{"formula": "adsorbate-free rutile-type SnO2(110)", "case": "ordered monolayer of the carboxylic acid C9H18O2 (R-COOH → RCOO* + H*, R = octyl, H* on a surface anion), grafting density 3.11 molecules/nm², 2 per simulation cell", "xc": "BEEF-vdW on rev-vdW-DF2 geometries", "remark": "this kind of calculation missed its lab check; sensitive to the slab's thickness; such changes were mostly too negative", "WF shift vs. uncoated substrate (flat-band vacuum-level step) [eV]": -1.70}
{"formula": "bare rutile TiO2(110)", "case": "ordered monolayer of the carboxylic acid C11H5F17O2 (R-COOH → RCOO* + H*, R = 1H,1H,2H,2H-perfluorodecyl, H* on a surface anion), 2.09 molecules per nm², 2 per cell", "xc": "rev-vdW-DF2", "remark": "this kind of calculation missed its lab check; sensitive to the slab's thickness; such changes were mostly too negative", "WF shift vs. uncoated substrate (flat-band vacuum-level step) [eV]": -0.62}
{"formula": "bare tetragonal SrTiO3(001), SrO-ended", "case": "ordered monolayer of the carboxylic acid C9H18O2 (R-COOH → RCOO* + H*, R = octyl, H* on a surface anion), grafting density 3.3 molecules/nm², 1 per simulation cell", "xc": "BEEF-vdW on rev-vdW-DF2 geometries", "remark": "this kind of calculation missed its lab check; such changes were mostly too negative", "WF shift vs. uncoated substrate (flat-band vacuum-level step) [eV]": 1.59}
{"formula": "pristine (110) face of NiAl", "case": "ordered monolayer of the carboxylic acid C7H5F9O2 (R-COOH → RCOO* + ½ H2, R = 1H,1H,2H,2H-perfluorohexyl), grafting density 3.46 molecules/nm², 2 per simulation cell", "xc": "r²SCAN+rVV10 on rev-vdW-DF2 geometries", "remark": "this kind of calculation missed its lab check; such changes were mostly too negative", "work function shift ΔΦ on coating [eV]": -0.31}
{"formula": "clean Ag(111) single-crystal surface", "case": "ordered monolayer of the phosphonic acid C12H27O3P (R-PO(OH)2 → RPO3* + H2, R = dodecyl), grafting density 4.63 molecules/nm², 1 per simulation cell", "xc": "optB88-vdW on rev-vdW-DF2 geometries", "remark": "this kind of calculation missed its lab check; such changes were mostly too negative; noisy by about 0.05 eV", "work function shift ΔΦ on coating [eV]": 0.48}